Computed values

Q: What does r2SCAN+D3(BJ) give for a tin-for-indium substitution (site 2 of 3) in InTe [C2/m] (1 out of 18) (remark: doubtful)?
A: The ΔE$_{sub}$ is 1.06 eV.

Task: estimate the DFT-PBEsol result for In2GaP2Sb [Imm2].
Answer: bulk elastic modulus 62 GPa

Q: What does sX-LDA give for the (100) surface of In3Al2P3As2 [Imm2] (8.2 Å film)?
A: The E$_{vac}$ − E$_{CBM}$ is 4.11 eV.

Task: estimate the DFT-HSE06 result for Bi substituting for Ge in Zn2GeO4 [R-3] (1 in 6) (remark: doubtful).
Answer: calculated largest energy gap near the Fermi level 1.303 eV
Experiment gives undoped Zn2GeO4 (R-3) a band gap of 4.9 eV (300 K).

Task: estimate the DFT-HSE06 result for a niobium-for-tungsten substitution in WV$_3$ [P4/mmm] (1 out of 8).
Answer: ΔE$_{sub}$ 0.51 eV

Task: estimate the AM05 result for a neutral nickel-on-cobalt antisite in Al$_3$Ni$_3$PtCo [P4mm] (32 atoms/cell).
Answer: electronic density of states near the Fermi level (within about 0.4 eV) 0.725 states/eV per atom

Task: estimate the DFT-PBEsol result for Ga3As2Sb [P-4m2].
Answer: calculated ε(lowest unoccupied) − ε(highest occupied) 0.000 eV

Task: estimate the BEEF-vdW result for FePdCo$_3$ [Cmcm] (remark: doubtful: it includes the strain energy of another functional's geometry).
Answer: formation energy from the elements 0.07 eV per atom